Simulation summary

β-Ga<sub>2</sub>O<sub>3</sub>:V (C2/m) with [V] = 3.2×10²¹ cm⁻³ (8.33% of the Ga sites), r2SCAN cell dimensions of the dopant-free crystal, periodic neutral dopants on 6-coordinate sites with O ligands, spin-orbit effects excluded
functional: r²SCAN
remark: not checked against measurements
theoretical V d in-gap level position (majority spin, mean) relative to the valence band maximum: 2.17 eV
theoretical bottom of the V d level in the majority-spin channel within the bandgap, relative to the valence band maximum: 1.98 eV
theoretical top of the spin-majority V d states within the gap relative to the valence band maximum: 2.37 eV
filling fraction of the majority-spin V d state in the bandgap: 100 %
V site-projected fraction of the majority-channel V d-like gap level: 86 %